First-principles data

Task: estimate the r²SCAN+rVV10 result for a single Mn atom adsorbed at the B step edge (triangular microfacet) of Mg(0001).
Answer: distance to the nearest Mg atom (at the step's foot) 2.82 Å and magnitude of its Hirshfeld spin moment (at the step's foot) 4.82 μB